formula & symmetry & method & maximum spin moment within an atomic sphere [μB] \\
\hline
Ti₄Au₃Zn₂ & C2/m, monoclinic & DFT (r2SCAN) & 0.72 \\